amorphous phase of In-Ga-Zn-O with 3:2:1 cation stoichiometry, O atom (bonded to 1 In and 2 Ga; 2.90 Å from the defect) at an O vacancy (charge +2; the missing O was bonded to 1 In and 2 Ga; nearest metals Ga at 1.7 Å, In at 2.3 Å, Ga at 2.9 Å, Ga at 3.0 Å and In at 3.5 Å) by LAK on r2SCAN geometries (remark: such values missed their lab check; a learned potential made the glass) -> quadrupole coupling C_Q of ¹⁷O 4.76 MHz